At the r²SCAN+rVV10 level, a surface Zr atom (bonded to 8 O; 1.6 Å below the adsorbate-free surface's top heavy atom) beside reacted acetylacetone (enol) (split into C5H7O2 (on Zr) and H (on O)) on OH-terminated m-ZrO₂(-111) (4.5 bridging OH nm⁻²) (coverage 0.75 × 10¹⁴ cm⁻²) (remark: other products may be lower) shows a shortest bond length Zr-O of 2.09 Å and a longest bond length Zr-O of 2.58 Å.